First-principles data

When 4H-SiC, doped with 10^18.7 cm⁻³ Al, grown at 1600 °C with anion share 1 is calculated with VASP (PBEsol with hybrid band edges), the base-10 logarithm of the hole concentration per cm³ is 16.39, the log10 of the compensating charge density in cm⁻³ is 14.7 and the dopant supersaturation is -0.497 eV.